Computed values

crystal	space group	case	method	remark	ionization potential (IP) [eV]	measured
alpha-PbO2-type GeO2	-	(021) surface plane	r²SCAN	-	8.43	-
Sr4Bi2Te	I-42d	(100) surface	r²SCAN	-	3.76	-
ordered Cd0.25Zn0.75O	Pmn2_1	(010) surface plane	r²SCAN	-	5.58	-
Cu1 O6 V2	P-1	(001) surface plane	r2SCAN+U	-	8.38	-
fergusonite LaNbO4	C2/c	(010) surface plane	GGA-PBEsol	-	6.93	-
cubic pyrochlore Ca2Nb2O7	-	(211) surface plane	r²SCAN	-	5.80	-
Be1 Mg26 O27	Fm-3m	(100) surface plane	r2SCAN+rVV10	-	5.32	-
ordered In0.5Ga0.5N	Pna2_1	(100) surface plane	r2SCAN+rVV10	-	5.47	-
Sr2ZnWO6	P21/c	(010) surface	r²SCAN	-	6.18	-
O5 V2	C2/m	(100) surface plane	r2SCAN+U+rVV10	-	7.98	-
Be1 Ga2 O7 Sm2	P-42_1m	(101) surface plane	r²SCAN	4f levels left out	6.16	-
Sr2Si3O8	P21/c	(001) surface	r²SCAN	-	4.95	-
LiSr4BiTe3	Pmmn	(001) surface	r²SCAN	-	4.32	-
Pt2TiS6	P-3m1	(0001) surface	r2SCAN+rVV10	-	6.11	-
Gd6 O12 W1	R-3	(0001) surface plane	r²SCAN	-	5.83	-
In26 Li1 P26 W1	F-43m	(110) surface plane	r²SCAN	-	5.39	-
Be2 C3 Si2	P4_2/nmc	(001) surface plane	r²SCAN	-	3.28	-
Al3 K1 O5	P2_12_12_1	(011) surface plane	r²SCAN	-	5.73	-
wurtzite ZnS	P6_3mc	(10-10) surface plane	r2SCAN+rVV10	-	6.24	ZnS (phase not stated): ionisation energy = 7.5 eV
Ca1 F6 Sr2	P-3m1	(0001) surface plane	r2SCAN+rVV10	-	8.15	-
Ca2 Cl4 I1 Li1	P-1	(001) surface plane	r2SCAN+rVV10	-	7.38	-
ZnSiTeO6	P42nm	(100) surface	r²SCAN	-	8.18	-
Cu1 Ni1 O2	C2/m	(100) surface plane	r2SCAN+U	-	5.37	-
H8 N4 Th5	R-3m	(0001) surface plane	r²SCAN	-	3.04	-